RbF2 (No. 139) by r2SCAN (remark: doubtful) => mean distance d_avg of the 2 nearest atoms from the Rb site 2.716 Å